Simulation summary

formula & symmetry & system & method & remark & result \\
\hline
anatase (titania) & - & nickel incorporated on the titanium sublattice, charge -1, spin 1/2, about D2d symmetry, nucleus: Ti with 6 O at 1.85 to 1.99 Å, 3.75 Å from the atom with the most spin, mean of 4 alike & DFT-HSE06 & not checked against measurements & C$_Q$(⁴⁷Ti) -13.9 MHz; nuclear quadrupole coupling asymmetry η 0.30 \\
4H-silicon carbide & P6$_3$mc, hexagonal & complex formed by titanium incorporated on the silicon sublattice and gallium incorporated on the silicon sublattice, 4H polytype, charge 0, spin 1/2, on the hexagonal site of Si and the quasi-cubic site of Si, about Cs symmetry, nucleus: Ti with 4 C at 1.97 to 2.01 Å, part of the defect, 3.7 Å from the atom with the most spin & PBEsol on HSE06 geometries & not checked against measurements; probably depends on the cell's size & C$_Q$(⁴⁷Ti) 14.8 MHz \\
HfSiO4 & I41/amd & P on Si's site next to Ti on Hf's site, charge 0, spin 1/2, about C2v symmetry, nucleus: Ti with 8 O at 2.08 to 2.63 Å, part of the defect and with the most spin & r2SCAN on HSE06 geometries & not checked against measurements & C$_Q$(⁴⁷Ti) -43.0 MHz \\
tetragonal strontium titanium oxide & - & nickel incorporated on the titanium sublattice, charge -1, spin 1/2, about C1 symmetry, nucleus: Ti with 6 O at 1.89 to 2.04 Å, 3.89 Å from the atom with the most spin & PBEsol on HSE06 geometries & not checked against measurements; some of the distortion may be the host's own; the sign means little, as η is near 1 & C$_Q$(⁴⁷Ti) 6.20 MHz \\
C & Fd-3m & Ti on C's site, charge +1, spin 1/2, about C1 symmetry, nucleus: Ti with 12 C at 1.81 to 2.61 Å, part of the defect and with the most spin & r2SCAN on HSE06 geometries & not checked against measurements & C$_Q$(⁴⁷Ti) 27.6 MHz \\
β-Si3N4 & P63/m & Si on N's site next to Ti on Si's site, charge 0, spin 1/2, on the N site with 3 Si at a mean 1.73 Å, about Cs symmetry, nucleus: Ti with 4 N at 2.15 to 2.52 Å and 1 Si at 2.32 Å, part of the defect and with the most spin & r2SCAN on HSE06 geometries & not checked against measurements & C$_Q$(⁴⁷Ti) 66.8 MHz \\